First-principles data

crystal	system	method	remark	result
bare Ir(111)	Al atom (in C2H6Al; bonded to 2 C, and to 3 Ir of the surface) of the adsorbed product of the step AlHMe2 → AlMe2* + H*, coverage 0.98 per nm²	r²SCAN ΔSCF on r²SCAN+rVV10 geometries	not checked against measurements; the product may have lower forms	core-level Al 2p3/2 binding-energy shift (relative to Al bonded to H and 2 C in gaseous AlHMe2, after adding the adsorbate-free surface's work function) -1.67 eV; initial-state part of the Al 2p3/2 shift (relative to Al bonded to H and 2 C in gaseous AlHMe2, after adding the adsorbate-free surface's work function) 1.61 eV; final-state (screening) part of the Al 2p3/2 shift (relative to Al bonded to H and 2 C in gaseous AlHMe2, after adding the adsorbate-free surface's work function) -3.28 eV
reaction Ti(N(CH3)2)2(NH)Cl* → Ti(N(CH3)2)2(HCl)N* on N/Ti-terminated TiN(100)	-	harmonic transition-state theory on rev-vdW-DF2	this method missed its lab check on barriers; probably too high; no saddle, and the path may rise further	log10 of the forward rate constant in s⁻¹ (200 °C) -11.8; log10 of the forward rate constant in s⁻¹ (300 °C) -6.9; log10 of the forward rate constant in s⁻¹ (400 °C) -3.5
adsorbate-free Cu (111) facet	N atom (bonded to 2 C and Si) of intact adsorbed SiH2(NMe2)2, θ = 1.14 nm⁻²	r²SCAN ΔSCF on r²SCAN+rVV10 geometries	not checked against measurements	initial-state part of the N 1s shift (relative to N bonded to 2 C and Si in gaseous SiH2(NMe2)2, after adding the adsorbate-free surface's work function) 1.68 eV
amorphous indium-gallium oxide (1:5 In:Ga)	Ga atom (bonded to 4 O; to 5 O without the defect; 2.40 Å from the defect) at an O vacancy (charge 0; the missing O was bonded to 4 Ga; nearest metals Ga at 1.9 Å, Ga at 1.9 Å, Ga at 2.4 Å, Ga at 2.8 Å and Ga at 3.1 Å)	LAK on r²SCAN geometries	such values missed their lab check; a learned potential made the glass; includes a lasting rearrangement of the glass	quadrupole coupling C_Q of ⁷¹Ga -15.0 MHz
R3m InGaZnO4 with 11.1% of the Ga atoms replaced by Mn (1.4×10²¹ cm⁻³)	Ga and Zn ordered into separate layers, periodic impurities in the neutral charge state, lattice vectors from r2SCAN before doping, SOC off	r²SCAN	not checked against measurements; one dopant per cell can't show mixed charge states	number of free carriers per dopant in the host's bands 0.00
amorphous InGaZnO_x (In/Ga/Zn molar ratio 1/2/1)	O atom (bonded to 1 Ga and 2 Zn; 3.94 Å from the defect) at an O vacancy (charge +2; the missing O was bonded to 1 In, 1 Ga and 1 Zn; nearest metals Zn at 2.5 Å, In at 2.8 Å, Ga at 2.9 Å, Ga at 3.2 Å and Zn at 3.3 Å)	r²SCAN	such values missed their lab check; a learned potential made the glass	quadrupole coupling C_Q of ¹⁷O 5.03 MHz; field-gradient asymmetry η 0.17
•Si≡Si3 defect near the HfSiO4/Si(001) interface	0.6 Å into the Si from interface 1, the upper (001) face of Si against HfSiO4, total charge 0, reaction: Si-H + H′2 → Si-H′ + HH′	r²SCAN	one path at one site in one model; the same calculation in HSE06 missed its lab check	forward barrier 1.60 eV; reverse barrier 1.60 eV; reaction energy (final less initial state) 0.00 eV
amorphous indium-gallium oxide (3:1 In:Ga)	In atom (bonded to 5 O; to 6 O without the defect; 3.85 Å from the defect) at an O vacancy (charge +2; the missing O was bonded to 3 In; nearest metals In at 2.2 Å, In at 2.3 Å, In at 2.4 Å, Ga at 3.6 Å and Ga at 3.8 Å)	r²SCAN	such values missed their lab check, which had only other elements; a learned potential made the glass; includes a lasting rearrangement of the glass	quadrupole coupling C_Q of ¹¹⁵In -371 MHz; field-gradient asymmetry η 0.42